First-principles data

## second transition state in the aqueous cleavage of the Si-N bond of SiCl(OH)2-NHSiH3 (a cluster model of nitride with leftover Cl) by water (helped by H3PO4), 3 further explicit waters, etchant at 1 mol/L, associative path; at this point: 2 H transfers
ωB97M-V/SMD//B3LYP-D4 results
Si-N Wiberg bond order (bond to the leaving group): 0.64
intrinsic atomic orbital charge on the central Si: 1.73 e
intrinsic atomic orbital charge on the leaving N: -1.08 e

## AlN (wurtzite), B content 2.08% of cation sites, no applied stress, one quasirandom Al₄₇BN₄₈ supercell, single-domain homogeneous reversal by way of the h-BN-type structure
r2SCAN results
remark: not checked against measurements
switching barrier: 247.5 meV per formula unit
energy of the reversed state relative to the start, with the dopants left in place: 0.0 meV per formula unit